Computed values

Compound	Symmetry	Case	Functional	Remark	Result
the reaction Ni(CH2CHCH2)(Cp)* → Ni(CH2CHCH2)* + (Cp)* on Ni/Si-terminated NiSi(111) precovered with 3.5 CH3 per nm²	-	1.16 nm² cell	r2SCAN+rVV10//rev-vdW-DF2	the same calculation in rev-vdW-DF2 missed its lab check on clean surfaces' barriers; the barrier may be far too high, as the path may not begin at the reactant's lowest pose; the layer rearranges into a higher form than its reference, and a lower one may exist; the clean surface was searched harder than the layer; the clean surface's value is doubtful; it binds differently on the clean surface	ETS(covered) − ETS(clean), both relative to the gas phase 1.19 eV
Al	Fm-3m	random distribution of Ni on the Al sublattice, N_defects/N_sites = 2.9/100	PBEsol	-	smallest nearest-neighbour separation between nickel atoms 2.99 Å; shortest Ni–Al distance 2.61 Å; smallest nearest-neighbour separation between aluminum atoms 2.62 Å
N diffusion along the Σ5 (310)[001] symmetric tilt grain boundary in bcc W	-	-	r2SCAN	this method missed its lab check	energy of substitutional N relative to the lowest-energy N configuration there 1.91 eV; interstitial nitrogen energy relative to the most stable nitrogen state there 0.00 eV
indium gallium oxide (amorphous, 2 In per 1 Ga)	-	Ga atom (bonded to 4 O; 2.96 Å from the defect) at an O vacancy holding two H (charge 0; as two H on metals; the missing O was bonded to 2 In and 2 Ga; nearest metals Ga at 2.0 Å, Ga at 2.0 Å, In at 2.6 Å, In at 2.6 Å and Ga at 3.5 Å)	r2SCAN	not checked against measurements; a learned potential made the glass; with the core hole its sign may differ	initial-state Ga 1s core-level binding energy shift relative to the Ga average in the defect-free film -0.26 eV; initial-state Ga 1s core-level binding energy shift relative to the same atom in the defect-free structure -0.16 eV
amorphous In-Ga-Zn oxide (In:Ga:Zn = 1:3:6)	-	In atom (bonded to 5 O at 2.05 to 2.24 Å), defect-free, quenched sample 6	HSE06 on r2SCAN geometries	such values missed their lab check, which had only other elements; a learned potential made the glass	¹¹⁵In NMR quadrupolar coupling parameter C_Q -160 MHz
SiH3CH3 on nickel-terminated δ-Ni2Si(100) (axes b < a < c) with a pre-existing PF3 coverage of 2.9 per nm²	-	lateral cell area: 1.05 nm²	rev-vdW-DF2	it may split as it lands	nearest surface Ni distance from adsorbate Si 2.31 Å; nearest surface Ni distance from adsorbate H 1.54 Å; r(C–H) within the adsorbate 1.10 Å; r(C–Si) within the adsorbate 1.87 Å; maximum Si–H bond distance in the adsorbate 1.82 Å
Si(100)-(2×1), with one H on each dimer atom	-	reacted MoOCl4 (split into Cl4Mo (on H) and O (on Si)), coverage 0.85 per nm²	r2SCAN on r2SCAN+rVV10 geometries	other products may be lower	E_vac(with adsorbate) − E_vac(without adsorbate) 0.78 eV
non-crystalline La2Si2O7	-	reaction La-O + H2S → La-SH + H-O of one molecule with one La-O bond, at one 2.41 Å bond picked for a low transition state, with the attacked La bonded to 7 O, and the leaving O to 1 Si and 2 La at angles of 97° and 121° to the bond, at the transition state	r2SCAN+rVV10	a learned potential made the glass; other bonds change too; the attacked bond doesn't fully break	imaginary frequency ν‡ with the rest of the glass network frozen 356 1/cm; La(attacked)–O(leaving) distance 2.53 Å; distance between the attacked La and the S of the molecule 3.61 Å; distance d(S–H) between the molecule's S and the H being transferred 1.52 Å; distance of the transferred hydrogen atom from the leaving oxygen atom 1.39 Å
MgAl2O4 spinel	Fd-3m	Pd on Mg's site	HSE06	-	lowest thermodynamically stable charge state -2 e
Ge-Ge scission by HF2⁻(aq) (Ge model cluster: GeH2(GeH3)-GeH3)	-	microsolvated by 6 additional H2O, c(etchant) = 1 mol/L, direct path without an adduct	ωB97M-V/SMD//B3LYP-D4	this method missed its lab check; rough, as its top isn't a saddle; ωB97M-V's barriers for Ge and SiGe are far above those from measured etch rates	Gibbs energy of activation at 25 °C taken as the largest increase from the reactants or any preceding minimum 153.0 kJ mol⁻¹; log10 of the pseudo-first-order Eyring rate constant per bond in s⁻¹ at 25 °C and 1 mol/L etchant -14.0; log10 of the bimolecular Eyring rate constant per bond (L mol⁻¹ s⁻¹, 25 °C, dilute limit) -14.0
antipolar Pbca polymorph of HfO2 containing 12.5% gadolinium in its cation sublattice and 6.25% fluorine in its anion sublattice	-	stress-free, Hf28Gd4O60F4 SQS supercell, one configuration	PBEsol	not checked against measurements; 4f levels left out	theoretical band gap (counting any defect levels) 4.26 eV
the gas-phase dissociative electron attachment e⁻ + ZrCl3(hmds) → ZrCl2(hmds)⁻ + Cl	-	hmds: bis(trimethylsilyl)amido	ωB97M-V//ωB97X-D3(BJ)	not checked against measurements	thermodynamic energy threshold E_thr at 0 K 3.88 eV
one He atom on free-standing monolayer 1H-MoS2 with a vacancy of one Mo and three of its S neighbours (cut from the upper face)	-	at the transition state for passing through	r2SCAN+rVV10	the defect has reconstructed, with an atom moved to another site	mean in-plane outward displacement of the nearest Mo atoms from the guest (pore widening) 0.03 Å; maximal single-atom displacement in the host sheet 0.61 Å; distortion energy of the sheet 0.79 eV; net spin magnetisation 0.00 μ_B
the reaction CH2NH2* → CH2* + NH2* on Si/Ti-terminated Ti5Si3(0001)	-	-	harmonic transition-state theory on r2SCAN+rVV10//rev-vdW-DF2	the same calculation in rev-vdW-DF2 missed its lab check on barriers; run without spin, with rev-vdW-DF2's change with spin added; the program warned about an electronic state	base-10 logarithm of the forward reaction rate constant in s⁻¹ at 200 °C 6.4; base-10 logarithm of the forward reaction rate constant in s⁻¹ at 300 °C 7.7; base-10 logarithm of the forward reaction rate constant in s⁻¹ at 400 °C 8.6; log10(k_rev/s⁻¹) at 300 °C, per site at unit coverages -2.3
regular O atom near the interface of SiO2 on Si0.5Ge0.5(001) strained to Si	-	0.5 Å into the amorphous SiO2 from interface 2, total charge +1, reaction: H in a bond of the channel → H on the interface's O	HSE06	one path at one site in one model; not checked against measurements	ΔE = E_final − E_initial 0.23 eV
orthorhombic MoO3	-	Au dopant on a Mo site (Au_Mo)	HSE06	-	zero-phonon energy for electron capture at a centre of charge +1 2.46 eV; lattice relaxation energy for electron capture by the +1 charge state 0.84 eV; avg. phonon energy (e⁻ capture at q = +1) 77 meV; Huang–Rhys factor (lower bound) for electron capture in the +1 charge state 10.9; configuration-coordinate crossing-point barrier for electron capture by the +1 charge state 0.79 eV; Eem (radiative e⁻ capture, initial charge +1) 1.62 eV